A Ga atom (neighbours O at 1.79, 1.82, 1.83 and 1.96 Å; nearest metal Zn at 3.17 Å; 2.59 Å from the defect) at interstitial H (charge +1; as a hydroxyl; nearest metals Zn at 2.5 Å, In at 2.6 Å, Ga at 2.6 Å, Zn at 2.6 Å and Zn at 2.8 Å) in low-density a-InGaZnO₄ model with ρ = 4.75 g·cm⁻³ was studied in HSE06 on r²SCAN geometries (remark: such values missed their lab check; a learned potential made the glass; includes a lasting rearrangement of the glass), where its ⁷¹Ga quadrupolar coupling constant C_Q equals 24.3 MHz and its electric-field-gradient (EFG) asymmetry η equals 0.76.